[HISS] LuAgTe2 (P-421m), (100) surface, 3.4 Å film: conduction band minimum below the vacuum level = 3.89 eV
[GGA-PBEsol] trigonal Eu₂H₃Br(112̄0) surface (#164), film 5.9 angstroms in thickness: conduction band minimum below the vacuum level = 1.70 eV
[HSE] monoclinic Sr₃V₂O₈ (strontium vanadium oxide) (#5), (100) face, film 4.4 angstroms in thickness: conduction band minimum below the vacuum level = 1.35 eV
[r2SCAN+rVV10] trigonal InSnSe₃ (indium tin selenide) (#162), sheet, layer number N = 1: conduction band minimum below the vacuum level = 4.70 eV
[TASK] NiAs-type MgTe(112̄0) surface (#194), film 6.3 angstroms in thickness: conduction band minimum below the vacuum level = 2.89 eV
[HSE06+D3(BJ)] O3-CoO₂, sheet, 2-layer-thick film (remark: doubtful): conduction band minimum below the vacuum level = 6.90 eV
[rVV10] ZrSSe (Pmn21), sheet, 1 layer: conduction band minimum below the vacuum level = 5.30 eV
[r2SCAN+D3(BJ)] trigonal CdZn₂S₂Te(112̄0) surface (#156), film 10.2 angstroms in thickness: conduction band minimum below the vacuum level = 3.78 eV
[optPBE-vdW] BaCaZnP2 (Cmc21), (100) surface, 4.2 Å film: conduction band minimum below the vacuum level = 2.11 eV
[HSE] monoclinic NaAlSe₂ (sodium aluminum selenide) (#15), (010) face, film 4.4 angstroms in thickness: conduction band minimum below the vacuum level = 2.47 eV
[HSE12] orthorhombic SmOF(001) surface (#62), film 3.4 angstroms in thickness: conduction band minimum below the vacuum level = 2.32 eV
[SG4] monoclinic Y₂AuP₂O(110) surface (#12), film 11.5 angstroms in thickness: conduction band minimum below the vacuum level = 2.91 eV
[rVV10] orthorhombic NpI₃ (neptunium iodide) (#63), sheet, layer number N = 1: conduction band minimum below the vacuum level = 4.56 eV
[rVV10] SbGaTe3 (P21/m), sheet, 2 layers: conduction band minimum below the vacuum level = 4.83 eV
[GGA-PBEsol] rhombohedral In₄GaAs₃Sb₂(112̄0) surface (#160), film 6.6 angstroms in thickness: conduction band minimum below the vacuum level = 4.56 eV
[optB88-vdW] NaSbS2, (001) film, about 11 Å thick, with Li for the outermost Na: conduction band minimum below the vacuum level = 4.65 eV
[PBEsol+D3] Mg2Cd3S3Se2 (R3m), (11-20) surface, 4.1 Å film: conduction band minimum below the vacuum level = 3.32 eV
[GGA-PBEsol] CuWO4 (P21/c), (001) surface, 5.3 Å film (remark: not the ground state): conduction band minimum below the vacuum level = 6.63 eV
[HISS+SOC] cubic ReSeTe(110) surface (#216), film 9.0 angstroms in thickness: conduction band minimum below the vacuum level = 5.08 eV
[TASK] Mg2Ga2S5 (P-3m1), sheet, 1 layer: conduction band minimum below the vacuum level = 3.00 eV
[r²SCAN] KGaPo2 (I4/mcm), (101) surface, 8.2 Å film: conduction band minimum below the vacuum level = 3.36 eV
[GGA-PBEsol] Ga6Se5S, sheet (remark: doubtful): conduction band minimum below the vacuum level = 3.80 eV
[HSE03] monoclinic AgCrP₂S₆ (#13), sheet, layer number N = 1 (remark: not the ground state): conduction band minimum below the vacuum level = 4.53 eV
[DFT-LDA] orthorhombic ordered PbSe₀.₅Te₀.₅(100) surface (#31), film 11.1 angstroms in thickness: conduction band minimum below the vacuum level = 4.33 eV